DFT results

We ran transition-state theory on HSE06-D3(BJ)//r²SCAN+rVV10 with a ωB97M-V cluster correction on the etch step (*O)3Si(OH) + H2O(g) → (*O)2Si(OH)2 + *OH (H2O breaking the Si-O back bond) on amorphous SiO$_{2}$ with a free OH density of 1.4 nm⁻² (Si site with initial Si-O bond lengths of 1.62, 1.63, 1.65 and 1.66 Å, cleavage of the 1.66 Å bond, 1.45 nm² surface cell) (remark: r2SCAN+rVV10 missed its lab check on barriers; one patch of a glass that a learned potential made; one site of one small amorphous model; the surface is metastable, as it has a lower form) and found that its log10 of the elementary-step rate per free surface site in s⁻¹ from the gas at p = 1 Torr and T = 250 °C is 2.1, its log10 of the elementary-step rate per free surface site in s⁻¹ from the gas at p = 1 Torr and T = 600 °C is 2.1, its log10 k (k in s⁻¹, reaction from the adsorbed state, 25 °C) is 1.9, its log10 k (k in s⁻¹, reaction from the adsorbed state, 250 °C) is 6.2 and its log10 k (k in s⁻¹, reaction from the adsorbed state, 600 °C) is 8.5.

When N on O's site next to a vacancy of O in monoclinic HfO2 (space group P21/c) (on the O site with 3 Hf neighbours at a mean 2.08 Å and the O site with 3 Hf neighbours at a mean 2.08 Å, net spin 0 μB at charge +3 and 1 μB at charge +2, in a metastable form at charge +2) is calculated with r²SCAN (remark: one charge is never the lowest (negative U); the host also self-traps holes; such barriers missed their lab check, and real ones can be far lower), the classical thermal barrier for hole capture from the 1D configuration-coordinate model, starting charge state +2 is 0.78 eV and the nonradiative hole capture barrier in the Marcus approximation, charge state +2 before capture is 0.73 eV.